{"compound": "diffusion of the pair of substitutional Cu and a vacancy on Ni sites along the Σ5 (310)[001] symmetric tilt grain boundary in CsCl-type NiAl", "method": "GGA-PBEsol", "remark": "not checked against measurements", "ΔE_seg (reference: same defect in bulk NiAl, negative = segregation favored) [eV]": -0.48}